First-principles data

With r²SCAN+rVV10, we obtain for P42/nmc tetragonal HfO₂, Ba on 3.12% of cation sites, compensating O vacancies on 1.56% of O sites (ε_xx = ε_yy = -1% referred to the polar phase's (111) plane, this phase's own lowest-energy orientation, one SQS realization, Hf₃₁BaO₆₃) (remark: the tetragonal cell is distorted, and is tetragonal only on average) a mean q_B(Ba) of 1.54 e, a mean q_B(Hf) of 2.73 e and a mean q_B(O) of -1.37 e.
With r²SCAN+rVV10, we obtain for vacancy-compensated Ba-doped ZrO₂ (monoclinic, P21/c) with 3.12% Ba on cation sites and 1.56% vacancies on O sites (ε_xx = ε_yy = +1% referred to the polar phase's (001) plane, this phase's own lowest-energy orientation, one SQS realization, Zr₃₁BaO₆₃) a mean q_B(Ba) of 1.54 e, a mean q_B(Zr) of 2.68 e and a mean q_B(O) of -1.34 e.